crystal	symmetry	system	theory	remark	result
monoclinic Ag$_{2}$Nb$_{2}$SeS$_{5}$	Cm	-	LAK	doubtful: it includes the strain energy of another functional's geometry	formation energy -0.77 eV per atom
monoclinic BiInSb$_{2}$Te$_{6}$	C2	58% unlike-species pairs, C2 ordering	LDA	doubtful: it includes the strain energy of another functional's geometry	energy relative to the Imm2 order with 67% unlike pairs 0.559 meV/atom
triclinic C$_{24}$H$_{16}$F$_{4}$I$_{2}$N$_{2}$	P-1	-	rVV10	-	calculated band gap 3.02 eV
PtRhNi	P3m1	-	r2SCAN+rVV10	doubtful: it includes the strain energy of another functional's geometry	formation energy 0.04 eV per atom